DFT results

crystal & space group & method & result \\
\hline
ZrZn$_2$Ga & P4/mmm & RPA on RPBE's orbitals, for r2SCAN's lowest face & surface energy γ (RPA) 1.73 J/m² \\
Sc$_3$Sb$_2$Te & P$\bar{3}$m1 & r²SCAN & degree of elongation of the equilibrium particle shape 1; equilibrium morphology flatness 1.02; fractional area of the dominant set of symmetry-equivalent faces on the Wulff polyhedron 93 %; mean specific surface energy of the Wulff polyhedron 0.531 J/m²; E$_f$ of a 5 nm nanoparticle -1.081 eV per atom; ECS sphericity 0.82 \\
GaTa$_3$O$_9$ & Pmma & HSE06 & n-type Fermi surface complexity factor N$_v$*K* from HSE06 1.7; HSE06 electron effective mass along the lightest direction 0.46 m₀; m$_e$* (HSE06, heaviest direction) 6.21 m₀; smallest HSE06 direct gap between the first and second conduction bands near the band edge 0.07 eV; assured electron complexity factor (HSE06) 1.7; assured electron density-of-states effective mass (HSE06) 1.30 m₀ \\
Nb5Al & Cmmm & r²SCAN & incompressibility 167 GPa \\